- beta-gallium(III) nitride(110) slab, 9.6 Å film: PET-OMat-S (machine-learned potential) surface energy 1.74 J/m2
- monoclinic CuF2 [P21/c], (001) surface, 7.0 Å film: PBE surface energy 0.51 J/m2